Computed values

Compound  Case  Method  Remark  Result
amorphous oxide with a metal composition of In:Ga:Zn = 2:3:1  In atom (bonded to 6 O; 3.37 Å from the defect) at interstitial H (charge -1; as a hydroxyl; nearest metals Ga at 2.5 Å, Ga at 2.7 Å, In at 2.8 Å, In at 3.0 Å and Ga at 3.2 Å)  HSE06 on r2SCAN geometries  such values missed their lab check, which had only other elements; a learned potential made the glass; it may ionize in a larger cell; metals trap two of the electrons, and in HSE06 such forms are almost never as stable as charge +1  ¹¹⁵In NMR quadrupolar coupling parameter C_Q -242 MHz
a-InGaZnO<sub>4</sub> at a low density of 5.24 g/cm³  In atom (bonded to 5 O; 2.78 Å from the defect) at interstitial H (charge +1; as a hydroxyl; nearest metals Zn at 2.6 Å, Zn at 2.6 Å, In at 2.8 Å, In at 2.9 Å and Ga at 3.2 Å)  HSE06 on r2SCAN geometries  such values missed their lab check, which had only other elements; a learned potential made the glass  ¹¹⁵In NMR quadrupolar coupling parameter C_Q -247 MHz
amorphous In<sub>2</sub>O<sub>3</sub> (a-In<sub>2</sub>O<sub>3</sub>)  In atom (bonded to 6 O; 3.87 Å from the defect) at an O vacancy holding one H (charge -1; as H on metal; the missing O was bonded to 3 In; nearest metals In at 1.8 Å, In at 1.9 Å, In at 2.2 Å, In at 3.5 Å and In at 3.5 Å)  LAK on r2SCAN geometries  such values missed their lab check, which had only other elements; a learned potential made the glass; it may ionize in a larger cell; metals trap two of the electrons, and in HSE06 such forms are almost never as stable as charge +1  ¹¹⁵In NMR quadrupolar coupling parameter C_Q 316 MHz
amorphous indium-zinc oxide (2:1 In:Zn)  In atom (bonded to 5 O; 3.54 Å from the defect) at interstitial H (charge -1; as a hydroxyl; nearest metals Zn at 2.6 Å, In at 2.7 Å, In at 2.8 Å, Zn at 2.9 Å and In at 3.1 Å)  HSE06 on r2SCAN geometries  such values missed their lab check, which had only other elements; a learned potential made the glass; it may ionize in a larger cell; metals trap two of the electrons, and in HSE06 such forms are almost never as stable as charge +1  ¹¹⁵In NMR quadrupolar coupling parameter C_Q -102 MHz
amorphous In-Ga-Zn oxide (In:Ga:Zn = 3:1:2)  In atom (bonded to 6 O at 2.06 to 2.57 Å), defect-free, quenched sample 7  LAK on r2SCAN geometries  such values missed their lab check, which had only other elements; a learned potential made the glass  ¹¹⁵In NMR quadrupolar coupling parameter C_Q -345 MHz
amorphous oxide with a metal composition of In:Ga:Zn = 10:1:1  In atom (bonded to 5 O at 2.10 to 2.23 Å), defect-free, melt-quenched sample 4  HSE06 on r2SCAN geometries  such values missed their lab check, which had only other elements; a learned potential made the glass  ¹¹⁵In NMR quadrupolar coupling parameter C_Q -160 MHz
amorphous In-Ga-Zn oxide (In:Ga:Zn = 3:1:1)  In atom (bonded to 6 O; to 5 O without the defect; 3.44 Å from the defect) at an O vacancy (charge 0; the missing O was bonded to 2 In and 1 Zn; nearest metals In at 1.7 Å, Zn at 1.8 Å, In at 1.9 Å, In at 3.3 Å and Zn at 3.3 Å)  LAK on r2SCAN geometries  such values missed their lab check, which had only other elements; a learned potential made the glass; it may ionize in a larger cell; includes a lasting rearrangement of the glass; the sign means little, as η is near 1  ¹¹⁵In NMR quadrupolar coupling parameter C_Q 186 MHz
amorphous In-Zn oxide (In:Zn = 1:3)  In atom (bonded to 6 O; 3.65 Å from the defect) at an O vacancy holding one H (charge +1; as H on metal; the missing O was bonded to 1 In and 3 Zn; nearest metals Zn at 2.0 Å, Zn at 2.0 Å, In at 2.4 Å, Zn at 2.4 Å and Zn at 3.2 Å)  r2SCAN  such values missed their lab check, which had only other elements; a learned potential made the glass  ¹¹⁵In NMR quadrupolar coupling parameter C_Q -134 MHz; asymmetry parameter η of the electric field gradient tensor 0.81
amorphous indium-zinc oxide (5:1 In:Zn)  In atom (neighbours O at 2.09, 2.13, 2.18, 2.25 and 2.32 Å; nearest metal Zn at 3.34 Å; 2.73 Å from the defect) at an O vacancy (charge +2; the missing O was bonded to 4 In and 1 Zn; nearest metals Zn at 2.2 Å, In at 2.5 Å, In at 2.6 Å, In at 2.7 Å and In at 2.8 Å)  r2SCAN  such values missed their lab check, which had only other elements; a learned potential made the glass; the sign means little, as η is near 1  ¹¹⁵In NMR quadrupolar coupling parameter C_Q 143 MHz; asymmetry parameter η of the electric field gradient tensor 0.98
amorphous oxide with a metal composition of In:Ga:Zn = 1:3:2  In atom (with a share of the trapped electrons; neighbours O at 2.12, 2.15, 2.20 and 2.25 Å; nearest metal Ga at 2.64 Å; 2.21 Å from the defect) at an O vacancy (charge 0; the missing O was bonded to 3 In and 1 Ga; nearest metals Ga at 1.7 Å, In at 2.2 Å, In at 2.5 Å, In at 2.6 Å and Zn at 3.1 Å)  HSE06 on r2SCAN geometries  such values missed their lab check, which had only other elements; a learned potential made the glass  ¹¹⁵In NMR quadrupolar coupling parameter C_Q 245 MHz; asymmetry parameter η of the electric field gradient tensor 0.10
amorphous indium-zinc oxide (1:1 In:Zn)  In atom (bonded to 6 O at 2.14 to 2.36 Å), defect-free, melt-quenched sample 1  HSE06 on r2SCAN geometries  such values missed their lab check, which had only other elements; a learned potential made the glass  ¹¹⁵In NMR quadrupolar coupling parameter C_Q -201 MHz
amorphous oxide with a metal composition of In:Ga:Zn = 1:2:1  In atom (bonded to 6 O at 2.09 to 2.48 Å), defect-free, melt-quenched sample 4  LAK on r2SCAN geometries  such values missed their lab check, which had only other elements; a learned potential made the glass  ¹¹⁵In NMR quadrupolar coupling parameter C_Q 155 MHz